- Ti3TaW (C2/m): r2SCAN meta-GGA interband part of Im ε(ω) at a photon energy of 3 eV 17, interband part of Im ε(ω) at a photon energy of 5 eV 12